DFT results

- InTlFr₂I₆ in Fm-3m: PET-MAD-S 1.6+D3(BJ) (machine-learned potential) (remark: without LO-TO splitting) highest zone-center phonon frequency 135 cm⁻¹
- CuZn₂Fe in P4/mmm: HSE06 (remark: without LO-TO splitting) highest zone-center phonon frequency 226 cm⁻¹
- NbWSSe3 in P3m1: rVV10 (remark: without LO-TO splitting) highest zone-center phonon frequency 377 cm⁻¹
- ZnSrOTe in P6₃mc: AM05 (remark: without LO-TO splitting) highest zone-center phonon frequency 564 cm⁻¹
- InNbHf in I4mm: HSE06 (remark: without LO-TO splitting) highest zone-center phonon frequency 190 cm⁻¹
- hexagonal close-packed nickel, under +1.5% shear between [1-100] and [11-20]: ADP (force field) (remark: without LO-TO splitting) highest zone-center phonon frequency 325 cm⁻¹
- AlCu₂Ta in P4/mmm: PET-OMat-S (machine-learned potential) (remark: without LO-TO splitting) highest zone-center phonon frequency 281 cm⁻¹
- Hf2MoPd in P4/mmm: PET-MAD-S 1.6 (machine-learned potential) (remark: without LO-TO splitting) highest zone-center phonon frequency 210 cm⁻¹
- BaOCl in C2/m: rVV10 (remark: without LO-TO splitting) highest zone-center phonon frequency 749 cm⁻¹
- AlRu₂Sc₂ in Immm, +1.6% biaxial strain parallel to (001), zero out-of-plane strain: r2SCAN (remark: without LO-TO splitting) highest zone-center phonon frequency 338 cm⁻¹
- GaVZr in I4/mmm: PET-OMat-S (machine-learned potential) (remark: without LO-TO splitting) highest zone-center phonon frequency 263 cm⁻¹
- Zn₇BeS₅Se₃ in P3m1: r2SCAN (remark: without LO-TO splitting) highest zone-center phonon frequency 588 cm⁻¹
- Li4BaSb2 in R-3m: PET-MAD-S 1.6 (machine-learned potential) (remark: without LO-TO splitting) highest zone-center phonon frequency 364 cm⁻¹
- germanium telluride in R-3m: rVV10 (remark: without LO-TO splitting) highest zone-center phonon frequency 194 cm⁻¹ [observed: GeTe (rhombohedral, R3m): highest zone-centre phonon 123 cm⁻¹ (A1 mode, Raman)]
- ZrSc₃ in Pm-3m: SOGGA (remark: without LO-TO splitting) highest zone-center phonon frequency 210 cm⁻¹
- V₅Ge in Cmmm: r2SCAN (remark: without LO-TO splitting) highest zone-center phonon frequency 330 cm⁻¹
- ScC₂ in P6/mmm: PET-OMAD-S (machine-learned potential) (remark: doubtful: it relaxed to a cell whose proportions differ from the given one's by over 8%; without LO-TO splitting) highest zone-center phonon frequency 724 cm⁻¹
- WVN in P31m: MACE-MPA-0 (machine-learned potential) (remark: without LO-TO splitting) highest zone-center phonon frequency 453 cm⁻¹
- BiK₂CsO₄ in I-42m, at 5 gigapascals: PBEsol (remark: without LO-TO splitting) highest zone-center phonon frequency 641 cm⁻¹
- Hf2ZrIn in P4/mmm: r2SCAN (remark: without LO-TO splitting) highest zone-center phonon frequency 170 cm⁻¹
- C₂FNO in P-1: rVV10 (remark: without LO-TO splitting) highest zone-center phonon frequency 2239 cm⁻¹
- LuNaTe₂ in P-3m1: PBEsol (remark: without LO-TO splitting) highest zone-center phonon frequency 176 cm⁻¹
- Lu₂AsBi in R-3m, biaxial ε∥ = +2.4%, (0001) plane: CHGNet 0.3.0 (machine-learned potential) (remark: without LO-TO splitting) highest zone-center phonon frequency 134 cm⁻¹
- InGa2BAs4 in R3m, -1.6% biaxial strain in the (0001) plane: r2SCAN (remark: without LO-TO splitting) highest zone-center phonon frequency 629 cm⁻¹
- TiCu₂P₂ in P-3m1: WC (remark: without LO-TO splitting) highest zone-center phonon frequency 352 cm⁻¹
- AlCuPdIr in F-43m, ε_[110] = -0.5%, uniaxial: HSE06 (remark: without LO-TO splitting) highest zone-center phonon frequency 296 cm⁻¹
- NiV₄ in C2/m, biaxial ε∥ = -3%, (001) plane: PBEsol (remark: without LO-TO splitting) highest zone-center phonon frequency 293 cm⁻¹
- HfTiS4 in C2/c, on the lattice of HfZrS4: r2SCAN+rVV10 (remark: without LO-TO splitting) highest zone-center phonon frequency 327 cm⁻¹
- RbZnSb in P-6m2: PET-OMat-S (machine-learned potential) (remark: without LO-TO splitting) highest zone-center phonon frequency 188 cm⁻¹
- LaScO2S in P4mm: r2SCAN (remark: without LO-TO splitting) highest zone-center phonon frequency 490 cm⁻¹
- TaSc₆SbO₂ in Fm-3m: HSE06 (remark: without LO-TO splitting) highest zone-center phonon frequency 414 cm⁻¹
- ordered Sc₀.₅Al₀.₅N in R3m, biaxial ε∥ = +1%, (0001) plane: PET-OMAD-S (machine-learned potential) (remark: without LO-TO splitting) highest zone-center phonon frequency 680 cm⁻¹